Computed values

With PET-MAD-S 1.6 (machine-learned potential), we obtain for Nb replacing W in Ra₂ScWO₆ (Fm3̄m, #225) (1 in 4) a substitution energy of -2.78 eV. Calculations on Pd replacing Y in rock-salt yttrium nitride (1 in 16) with MACE-MPA-0+D3(BJ) (machine-learned potential) yield a substitution energy of 6.45 eV.